DFT results

At the DFT (PBEsol) level, NaAlSi in P4/nmm, #129 shows a compression modulus of 42 GPa.